First-principles data

Calculations on Si at the Σ19 (331)[1-10] symmetric tilt grain boundary in fcc Al (substituting for Al 1.3 Å from the boundary plane, one solute atom per 0.87 nm²) with r2SCAN (remark: this method missed its lab check) yield a segregation energy relative to a substitutional site in bulk Al (negative = favorable segregation) of -0.34 eV.

With r2SCAN, we obtain for Ga at the coincidence interface of Al(111) with Ti-terminated TiN(111) (substituting for Al 3.6 Å from the interface plane, one solute atom per 0.90 nm², matched at 13:12 surface cells, rotated by 16.1°, TiN strained by -1.7% and -1.7%) (remark: not checked against measurements; an idealized interface, with no sites tried inside the TiN) a segregation energy relative to a substitutional site in bulk Al (negative = favorable segregation) of -0.24 eV.